Relaxed structures from a DFT study of Cu(hfac)(cod) adsorbed on Al/Cu-terminated η2-CuAl(001) (axes b < c < a)

They can include metastable forms and reference structures, such as a clean host or a free molecule. Learned potentials proposed many of the starting structures, and made any amorphous part.

A slab (Al72C13Cu67F6H13O2), relaxed in rev-vdW-DF2 with the first 96 atoms held:
173
Lattice="12.7364 0 0 -3.9308 11.6078 0 0 0 30" pbc="T T F"
Al 2.988 1.012 6
Al 9.356 1.012 6
Cu 0.957 2.48 6.026
Cu 7.325 2.48 6.026
Al 1.677 4.881 6
Al 8.045 4.881 6
Cu -0.354 6.35 6.026
Cu 6.015 6.35 6.026
Al 0.367 8.75 6
Al 6.735 8.75 6
Cu -1.664 10.219 6.026
Cu 4.704 10.219 6.026
Al 0.236 0.08 6.053
Al 6.604 0.08 6.053
Al -1.074 3.949 6.053
Al 5.294 3.949 6.053
Al -2.385 7.819 6.053
Al 3.984 7.819 6.053
Cu 3.058 3.192 7.314
Cu 9.426 3.192 7.314
Cu 1.748 7.061 7.314
Cu 8.116 7.061 7.314
Cu 0.438 10.931 7.314
Cu 6.806 10.931 7.314
Cu 5.284 1.789 7.399
Cu 11.652 1.789 7.399
Cu 3.973 5.659 7.399
Cu 10.341 5.659 7.399
Cu 2.663 9.528 7.399
Cu 9.031 9.528 7.399
Al 0.909 2.464 8.638
Al 7.277 2.464 8.638
Al -0.401 6.334 8.638
Al 5.967 6.334 8.638
Al -1.711 10.203 8.638
Al 4.657 10.203 8.638
Al 3.487 1.181 8.86
Al 9.855 1.181 8.86
Al 2.177 5.05 8.86
Al 8.545 5.05 8.86
Al 0.866 8.919 8.86
Al 7.235 8.919 8.86
Al 4.754 3.767 9.083
Al 11.123 3.767 9.083
Al 3.444 7.636 9.083
Al 9.812 7.636 9.083
Al 2.134 11.505 9.083
Al 8.502 11.505 9.083
Cu 1.69 0.572 10.321
Cu 8.059 0.572 10.321
Cu 0.38 4.442 10.321
Cu 6.748 4.442 10.321
Cu -0.93 8.311 10.321
Cu 5.438 8.311 10.321
Cu 2.605 3.039 10.406
Cu 8.974 3.039 10.406
Cu 1.295 6.908 10.406
Cu 7.663 6.908 10.406
Cu -0.015 10.777 10.406
Cu 6.353 10.777 10.406
Al 3.986 1.35 11.72
Al 10.354 1.35 11.72
Al 0.37 2.282 11.668
Al 6.738 2.282 11.668
Cu 4.707 3.75 11.694
Cu 11.075 3.75 11.694
Al 2.676 5.219 11.72
Al 9.044 5.219 11.72
Al -0.941 6.151 11.668
Al 5.427 6.151 11.668
Cu 3.397 7.62 11.694
Cu 9.765 7.62 11.694
Al 1.366 9.088 11.72
Al 7.734 9.088 11.72
Al -2.251 10.02 11.668
Al 4.117 10.02 11.668
Cu 2.086 11.489 11.694
Cu 8.455 11.489 11.694
Cu 1.75 0.593 12.982
Cu 8.119 0.593 12.982
Cu 0.44 4.462 12.982
Cu 6.808 4.462 12.982
Cu -0.87 8.331 12.982
Cu 5.498 8.331 12.982
Cu 2.666 3.059 13.067
Cu 9.034 3.059 13.067
Cu 1.355 6.928 13.067
Cu 7.723 6.928 13.067
Cu 0.045 10.798 13.067
Cu 6.413 10.798 13.067
Al 4.659 3.734 14.305
Al 11.028 3.734 14.305
Al 3.349 7.604 14.305
Al 9.717 7.604 14.305
Al 2.039 11.473 14.305
Al 8.407 11.473 14.305
Al 7.226 2.428 14.542
Al 5.912 6.316 14.546
Al 4.588 10.184 14.535
Al 0.896 2.476 14.613
Al -0.458 6.305 14.554
Al -1.731 10.185 14.585
Al 3.468 1.173 14.703
Al 9.803 1.151 14.733
Al 8.472 5.028 14.806
Al 2.105 5.057 14.779
Al 0.826 8.878 14.754
Al 7.172 8.908 14.796
Cu 11.792 1.814 16.004
Cu 1.258 0.421 16.061
Cu 5.447 1.847 16.07
Cu 6.286 4.274 16.137
Cu 4.12 5.692 16.087
Cu 10.49 5.7 16.067
Cu 2.821 9.567 16.08
Cu 9.168 9.646 16.064
Cu 7.571 0.391 16.181
Cu -0.093 4.238 16.205
Cu -1.392 8.185 16.172
Cu 4.987 8.165 16.153
Al 3.91 3.462 17.138
Al 2.665 7.348 17.145
Al 9.132 7.441 17.125
Al 1.303 11.22 17.121
Cu 3.311 1.118 17.168
Cu 9.695 1.136 17.203
Al 10.376 3.497 17.157
Al 7.701 2.61 17.318
Cu 1.981 4.929 17.301
Al 6.315 6.449 17.299
Al -0.003 6.455 17.328
Cu 0.697 8.85 17.253
Cu 7.13 8.883 17.341
Al 5.195 10.373 17.257
Cu 8.375 5.025 17.36
Al 7.931 11.362 17.53
Al 1.138 2.435 17.634
Al -1.421 10.334 17.551
O 12.352 0.361 19.109
Cu 7.835 6.982 19.12
O -1.862 10.383 19.281
C 0.458 1.441 19.413
F 11.282 2.895 19.722
H 10.154 5.786 19.765
H -2.515 8.16 19.831
C -1.577 11.452 20.05
C 1.706 1.033 20.119
H 5.715 8.302 20.05
C -0.308 2.402 20.316
F 0.738 10.862 20.272
H 5.727 5.983 20.511
C 9.468 6.283 20.46
C 9.516 7.657 20.502
H 7.471 9.834 20.544
F 0.438 3.491 20.653
C 6.543 7.924 20.659
H 2.137 1.773 20.794
H 8.573 4.407 20.873
C 6.541 6.579 20.938
C -0.398 11.192 20.967
C 7.438 8.984 21.244
C 8.751 5.355 21.405
F 12.005 1.841 21.48
C 8.889 8.545 21.552
H 9.502 9.454 21.631
F 3.857 0.635 21.757
F -0.646 10.132 21.788
C 7.411 5.886 21.963
H 9.426 5.104 22.246
H 6.974 9.377 22.17
H 6.851 5.032 22.373
H 8.942 8.045 22.53
H 7.593 6.567 22.805

A slab (Al72C13Cu67F6H13O2), relaxed in rev-vdW-DF2 with the first 96 atoms held:
173
Lattice="12.7364 0 0 -3.9308 11.6078 0 0 0 30" pbc="T T F"
Al 2.988 1.012 6
Al 9.356 1.012 6
Cu 0.957 2.48 6.026
Cu 7.325 2.48 6.026
Al 1.677 4.881 6
Al 8.045 4.881 6
Cu -0.354 6.35 6.026
Cu 6.015 6.35 6.026
Al 0.367 8.75 6
Al 6.735 8.75 6
Cu -1.664 10.219 6.026
Cu 4.704 10.219 6.026
Al 0.236 0.08 6.053
Al 6.604 0.08 6.053
Al -1.074 3.949 6.053
Al 5.294 3.949 6.053
Al -2.385 7.819 6.053
Al 3.984 7.819 6.053
Cu 3.058 3.192 7.314
Cu 9.426 3.192 7.314
Cu 1.748 7.061 7.314
Cu 8.116 7.061 7.314
Cu 0.438 10.931 7.314
Cu 6.806 10.931 7.314
Cu 5.284 1.789 7.399
Cu 11.652 1.789 7.399
Cu 3.973 5.659 7.399
Cu 10.341 5.659 7.399
Cu 2.663 9.528 7.399
Cu 9.031 9.528 7.399
Al 0.909 2.464 8.638
Al 7.277 2.464 8.638
Al -0.401 6.334 8.638
Al 5.967 6.334 8.638
Al -1.711 10.203 8.638
Al 4.657 10.203 8.638
Al 3.487 1.181 8.86
Al 9.855 1.181 8.86
Al 2.177 5.05 8.86
Al 8.545 5.05 8.86
Al 0.866 8.919 8.86
Al 7.235 8.919 8.86
Al 4.754 3.767 9.083
Al 11.123 3.767 9.083
Al 3.444 7.636 9.083
Al 9.812 7.636 9.083
Al 2.134 11.505 9.083
Al 8.502 11.505 9.083
Cu 1.69 0.572 10.321
Cu 8.059 0.572 10.321
Cu 0.38 4.442 10.321
Cu 6.748 4.442 10.321
Cu -0.93 8.311 10.321
Cu 5.438 8.311 10.321
Cu 2.605 3.039 10.406
Cu 8.974 3.039 10.406
Cu 1.295 6.908 10.406
Cu 7.663 6.908 10.406
Cu -0.015 10.777 10.406
Cu 6.353 10.777 10.406
Al 3.986 1.35 11.72
Al 10.354 1.35 11.72
Al 0.37 2.282 11.668
Al 6.738 2.282 11.668
Cu 4.707 3.75 11.694
Cu 11.075 3.75 11.694
Al 2.676 5.219 11.72
Al 9.044 5.219 11.72
Al -0.941 6.151 11.668
Al 5.427 6.151 11.668
Cu 3.397 7.62 11.694
Cu 9.765 7.62 11.694
Al 1.366 9.088 11.72
Al 7.734 9.088 11.72
Al -2.251 10.02 11.668
Al 4.117 10.02 11.668
Cu 2.086 11.489 11.694
Cu 8.455 11.489 11.694
Cu 1.75 0.593 12.982
Cu 8.119 0.593 12.982
Cu 0.44 4.462 12.982
Cu 6.808 4.462 12.982
Cu -0.87 8.331 12.982
Cu 5.498 8.331 12.982
Cu 2.666 3.059 13.067
Cu 9.034 3.059 13.067
Cu 1.355 6.928 13.067
Cu 7.723 6.928 13.067
Cu 0.045 10.798 13.067
Cu 6.413 10.798 13.067
Al 4.659 3.734 14.305
Al 11.028 3.734 14.305
Al 3.349 7.604 14.305
Al 9.717 7.604 14.305
Al 2.039 11.473 14.305
Al 8.407 11.473 14.305
Al 7.225 2.429 14.542
Al 5.913 6.316 14.548
Al 4.588 10.184 14.535
Al 0.896 2.476 14.613
Al -0.458 6.305 14.554
Al -1.731 10.186 14.585
Al 3.469 1.173 14.703
Al 9.803 1.151 14.733
Al 8.472 5.028 14.806
Al 2.105 5.057 14.779
Al 0.826 8.878 14.754
Al 7.172 8.908 14.796
Cu 11.792 1.814 16.005
Cu 1.258 0.421 16.061
Cu 5.447 1.847 16.07
Cu 6.286 4.274 16.138
Cu 4.12 5.692 16.087
Cu 10.491 5.7 16.067
Cu 2.821 9.567 16.08
Cu 9.169 9.646 16.064
Cu 7.572 0.391 16.181
Cu -0.093 4.238 16.205
Cu -1.391 8.185 16.171
Cu 4.988 8.164 16.154
Al 3.91 3.462 17.138
Al 2.666 7.348 17.146
Al 9.134 7.442 17.124
Al 1.303 11.22 17.121
Cu 3.311 1.118 17.168
Cu 9.695 1.136 17.204
Al 10.375 3.497 17.155
Al 7.701 2.61 17.317
Cu 1.981 4.929 17.301
Al 6.314 6.449 17.303
Al -0.003 6.455 17.327
Cu 0.697 8.849 17.253
Cu 7.131 8.883 17.34
Al 5.196 10.373 17.257
Cu 8.375 5.026 17.36
Al 7.931 11.363 17.53
Al 1.138 2.436 17.634
Al -1.421 10.333 17.552
O 12.357 0.358 19.109
Cu 7.839 6.989 19.12
O -1.855 10.382 19.284
C 0.461 1.44 19.413
F 11.282 2.888 19.726
H 10.14 5.753 19.755
H -2.484 8.124 19.828
C -1.569 11.455 20.048
C 1.712 1.035 20.115
H 5.755 8.357 20.058
C -0.306 2.398 20.317
F 0.749 10.874 20.262
H 5.715 6.039 20.516
C 9.466 6.261 20.454
C 9.541 7.632 20.501
H 7.549 9.848 20.543
F 0.438 3.489 20.653
C 6.576 7.96 20.664
H 2.144 1.778 20.786
H 8.535 4.402 20.863
C 6.546 6.614 20.94
C -0.385 11.202 20.96
C 7.496 9.001 21.246
C 8.733 5.344 21.398
F 12.011 1.836 21.483
C 8.935 8.528 21.555
H -3.169 9.422 21.64
F 3.87 0.648 21.746
F -0.625 10.143 21.787
C 7.404 5.899 21.96
H 9.404 5.077 22.237
H 7.04 9.408 22.17
H 6.827 5.053 22.365
H 8.974 8.021 22.53
H 7.6 6.571 22.806

A slab (Al72C13Cu67F6H13O2), relaxed in rev-vdW-DF2 with the first 96 atoms held:
173
Lattice="12.7364 0 0 -3.9308 11.6078 0 0 0 30" pbc="T T F"
Al 2.988 1.012 6
Al 9.356 1.012 6
Cu 0.957 2.48 6.026
Cu 7.325 2.48 6.026
Al 1.677 4.881 6
Al 8.045 4.881 6
Cu -0.354 6.35 6.026
Cu 6.015 6.35 6.026
Al 0.367 8.75 6
Al 6.735 8.75 6
Cu -1.664 10.219 6.026
Cu 4.704 10.219 6.026
Al 0.236 0.08 6.053
Al 6.604 0.08 6.053
Al -1.074 3.949 6.053
Al 5.294 3.949 6.053
Al -2.385 7.819 6.053
Al 3.984 7.819 6.053
Cu 3.058 3.192 7.314
Cu 9.426 3.192 7.314
Cu 1.748 7.061 7.314
Cu 8.116 7.061 7.314
Cu 0.438 10.931 7.314
Cu 6.806 10.931 7.314
Cu 5.284 1.789 7.399
Cu 11.652 1.789 7.399
Cu 3.973 5.659 7.399
Cu 10.341 5.659 7.399
Cu 2.663 9.528 7.399
Cu 9.031 9.528 7.399
Al 0.909 2.464 8.638
Al 7.277 2.464 8.638
Al -0.401 6.334 8.638
Al 5.967 6.334 8.638
Al -1.711 10.203 8.638
Al 4.657 10.203 8.638
Al 3.487 1.181 8.86
Al 9.855 1.181 8.86
Al 2.177 5.05 8.86
Al 8.545 5.05 8.86
Al 0.866 8.919 8.86
Al 7.235 8.919 8.86
Al 4.754 3.767 9.083
Al 11.123 3.767 9.083
Al 3.444 7.636 9.083
Al 9.812 7.636 9.083
Al 2.134 11.505 9.083
Al 8.502 11.505 9.083
Cu 1.69 0.572 10.321
Cu 8.059 0.572 10.321
Cu 0.38 4.442 10.321
Cu 6.748 4.442 10.321
Cu -0.93 8.311 10.321
Cu 5.438 8.311 10.321
Cu 2.605 3.039 10.406
Cu 8.974 3.039 10.406
Cu 1.295 6.908 10.406
Cu 7.663 6.908 10.406
Cu -0.015 10.777 10.406
Cu 6.353 10.777 10.406
Al 3.986 1.35 11.72
Al 10.354 1.35 11.72
Al 0.37 2.282 11.668
Al 6.738 2.282 11.668
Cu 4.707 3.75 11.694
Cu 11.075 3.75 11.694
Al 2.676 5.219 11.72
Al 9.044 5.219 11.72
Al -0.941 6.151 11.668
Al 5.427 6.151 11.668
Cu 3.397 7.62 11.694
Cu 9.765 7.62 11.694
Al 1.366 9.088 11.72
Al 7.734 9.088 11.72
Al -2.251 10.02 11.668
Al 4.117 10.02 11.668
Cu 2.086 11.489 11.694
Cu 8.455 11.489 11.694
Cu 1.75 0.593 12.982
Cu 8.119 0.593 12.982
Cu 0.44 4.462 12.982
Cu 6.808 4.462 12.982
Cu -0.87 8.331 12.982
Cu 5.498 8.331 12.982
Cu 2.666 3.059 13.067
Cu 9.034 3.059 13.067
Cu 1.355 6.928 13.067
Cu 7.723 6.928 13.067
Cu 0.045 10.798 13.067
Cu 6.413 10.798 13.067
Al 4.659 3.734 14.305
Al 11.028 3.734 14.305
Al 3.349 7.604 14.305
Al 9.717 7.604 14.305
Al 2.039 11.473 14.305
Al 8.407 11.473 14.305
Al 7.216 2.441 14.549
Al 5.914 6.307 14.545
Al 0.904 2.452 14.608
Al -0.441 6.339 14.585
Al -1.772 10.185 14.558
Al 4.596 10.184 14.55
Al 9.796 1.168 14.732
Al 2.161 5.048 14.694
Al 3.434 1.133 14.78
Al 8.497 5.027 14.778
Al 0.802 8.922 14.756
Al 7.17 8.9 14.773
Cu 11.779 1.855 16.017
Cu 5.417 1.85 16.084
Cu -0.059 4.307 16.065
Cu 4.145 5.706 16.069
Cu 10.527 5.652 16.111
Cu 2.807 9.582 16.08
Cu 9.181 9.581 16.074
Cu 1.189 0.447 16.204
Cu 7.566 0.41 16.169
Cu 6.298 4.266 16.176
Cu -1.404 8.117 16.203
Cu 4.96 8.144 16.176
Al 2.605 7.347 17.098
Al 9.044 7.347 17.087
Al 1.319 11.257 17.139
Al 7.735 11.258 17.134
Cu 9.694 1.117 17.211
Al 3.926 3.496 17.152
Cu 2.01 4.979 17.151
Cu 3.248 1.166 17.305
Al 7.772 2.61 17.291
Cu 8.455 4.946 17.3
Al 6.409 6.453 17.305
Cu 0.678 8.867 17.253
Cu 7.075 8.855 17.289
Al -1.325 10.348 17.331
Al 5.076 10.342 17.316
Al 10.589 3.484 17.499
Al -0.054 6.424 17.538
Al 1.076 2.635 17.589
O 11.362 3.503 19.167
O -0.298 6.092 19.349
C -0.033 3.05 19.422
F 11.917 0.789 19.705
H 9.295 7.289 19.652
H 8.166 5.277 19.818
Cu 10.646 5.259 19.903
C 0.686 5.408 20.024
F 2.491 7.012 20.023
C 0.816 4.063 20.082
C -0.091 1.796 20.28
F 1.157 1.3 20.506
C 9.468 6.738 20.594
H 1.648 3.679 20.674
C 8.785 5.525 20.694
C 1.61 6.309 20.811
H -1.721 8.026 21.296
F -0.658 1.976 21.51
F 0.914 7.25 21.5
H 7.626 4.04 21.675
F 2.369 5.626 21.701
C 10.051 7.629 21.66
H 9.384 8.509 21.742
H 9.787 3.052 21.823
C 8.443 4.729 21.94
C 9.581 3.877 22.526
H 8.029 5.402 22.704
C 10.893 4.547 22.827
H -1.001 3.853 22.881
C -1.561 5.838 23.059
C 10.238 7.013 23.057
H -0.512 6.083 23.249
H 9.212 3.383 23.445
H 9.261 6.749 23.481
H -2.085 7.796 23.71

A slab (Al72C13Cu67F6H13O2), relaxed in rev-vdW-DF2 with the first 96 atoms held:
173
Lattice="12.7364 0 0 -3.9308 11.6078 0 0 0 30" pbc="T T F"
Al 2.988 1.012 6
Al 9.356 1.012 6
Cu 0.957 2.48 6.026
Cu 7.325 2.48 6.026
Al 1.677 4.881 6
Al 8.045 4.881 6
Cu -0.354 6.35 6.026
Cu 6.015 6.35 6.026
Al 0.367 8.75 6
Al 6.735 8.75 6
Cu -1.664 10.219 6.026
Cu 4.704 10.219 6.026
Al 0.236 0.08 6.053
Al 6.604 0.08 6.053
Al -1.074 3.949 6.053
Al 5.294 3.949 6.053
Al -2.385 7.819 6.053
Al 3.984 7.819 6.053
Cu 3.058 3.192 7.314
Cu 9.426 3.192 7.314
Cu 1.748 7.061 7.314
Cu 8.116 7.061 7.314
Cu 0.438 10.931 7.314
Cu 6.806 10.931 7.314
Cu 5.284 1.789 7.399
Cu 11.652 1.789 7.399
Cu 3.973 5.659 7.399
Cu 10.341 5.659 7.399
Cu 2.663 9.528 7.399
Cu 9.031 9.528 7.399
Al 0.909 2.464 8.638
Al 7.277 2.464 8.638
Al -0.401 6.334 8.638
Al 5.967 6.334 8.638
Al -1.711 10.203 8.638
Al 4.657 10.203 8.638
Al 3.487 1.181 8.86
Al 9.855 1.181 8.86
Al 2.177 5.05 8.86
Al 8.545 5.05 8.86
Al 0.866 8.919 8.86
Al 7.235 8.919 8.86
Al 4.754 3.767 9.083
Al 11.123 3.767 9.083
Al 3.444 7.636 9.083
Al 9.812 7.636 9.083
Al 2.134 11.505 9.083
Al 8.502 11.505 9.083
Cu 1.69 0.572 10.321
Cu 8.059 0.572 10.321
Cu 0.38 4.442 10.321
Cu 6.748 4.442 10.321
Cu -0.93 8.311 10.321
Cu 5.438 8.311 10.321
Cu 2.605 3.039 10.406
Cu 8.974 3.039 10.406
Cu 1.295 6.908 10.406
Cu 7.663 6.908 10.406
Cu -0.015 10.777 10.406
Cu 6.353 10.777 10.406
Al 3.986 1.35 11.72
Al 10.354 1.35 11.72
Al 0.37 2.282 11.668
Al 6.738 2.282 11.668
Cu 4.707 3.75 11.694
Cu 11.075 3.75 11.694
Al 2.676 5.219 11.72
Al 9.044 5.219 11.72
Al -0.941 6.151 11.668
Al 5.427 6.151 11.668
Cu 3.397 7.62 11.694
Cu 9.765 7.62 11.694
Al 1.366 9.088 11.72
Al 7.734 9.088 11.72
Al -2.251 10.02 11.668
Al 4.117 10.02 11.668
Cu 2.086 11.489 11.694
Cu 8.455 11.489 11.694
Cu 1.75 0.593 12.982
Cu 8.119 0.593 12.982
Cu 0.44 4.462 12.982
Cu 6.808 4.462 12.982
Cu -0.87 8.331 12.982
Cu 5.498 8.331 12.982
Cu 2.666 3.059 13.067
Cu 9.034 3.059 13.067
Cu 1.355 6.928 13.067
Cu 7.723 6.928 13.067
Cu 0.045 10.798 13.067
Cu 6.413 10.798 13.067
Al 4.659 3.734 14.305
Al 11.028 3.734 14.305
Al 3.349 7.604 14.305
Al 9.717 7.604 14.305
Al 2.039 11.473 14.305
Al 8.407 11.473 14.305
Al 7.222 2.451 14.546
Al 5.907 6.311 14.547
Al 4.59 10.176 14.529
Al 0.905 2.488 14.617
Al -0.454 6.301 14.56
Al -1.744 10.175 14.581
Al 3.471 1.174 14.695
Al 9.801 1.153 14.723
Al 0.828 8.882 14.746
Al 8.489 5.024 14.757
Al 2.107 5.059 14.793
Al 7.193 8.904 14.768
Cu 1.266 0.431 16.04
Cu 11.787 1.828 15.997
Cu 5.439 1.858 16.058
Cu 4.129 5.7 16.099
Cu 10.493 5.711 16.075
Cu 2.825 9.569 16.078
Cu 9.185 9.644 16.135
Cu 7.557 0.413 16.152
Cu -0.09 4.232 16.227
Cu 6.264 4.3 16.177
Cu -1.405 8.168 16.175
Cu 4.985 8.154 16.176
Al 10.366 3.499 17.141
Al 2.663 7.34 17.143
Al 1.321 11.232 17.114
Cu 3.317 1.134 17.161
Cu 9.662 1.152 17.193
Al 3.926 3.474 17.16
Al 9.039 7.387 17.15
Cu 0.708 8.841 17.235
Al 7.677 2.617 17.316
Cu 1.983 4.918 17.323
Cu 8.381 5.003 17.266
Al -0.001 6.454 17.336
Cu 7.067 8.939 17.28
Al 5.119 10.397 17.251
Al 6.399 6.501 17.36
Al -1.332 10.355 17.474
Al 7.847 11.415 17.453
Al 1.138 2.407 17.654
Cu 8.955 9.335 18.782
O 12.38 0.228 19.071
O -1.836 10.302 19.218
C 0.459 1.33 19.421
H 9.03 6.033 19.643
F 11.238 2.7 19.775
H 4.793 7.152 19.777
H 6.025 9.299 19.754
C -1.571 11.356 20.044
C 1.696 0.921 20.134
H 6.005 5.232 20.211
C 5.733 7.288 20.33
F 0.736 10.752 20.28
C -0.346 2.229 20.352
H -2.357 8.136 20.395
C 6.433 6.168 20.588
C 9.321 7.936 20.607
F 0.368 3.325 20.736
C 9 6.471 20.664
C 5.984 8.714 20.699
H 2.106 1.648 20.837
C 8.585 9.028 20.979
C -0.41 11.06 20.965
H 9.147 9.966 21.065
H 9.86 6 21.177
H 5.075 9.082 21.209
C 7.713 6.014 21.371
F 11.988 1.603 21.495
H 7.837 4.944 21.596
C 7.19 9.116 21.562
F -0.678 9.971 21.744
F 3.826 0.476 21.795
H 7.034 10.172 21.828
H 7.637 6.517 22.347
H 7.161 8.563 22.516
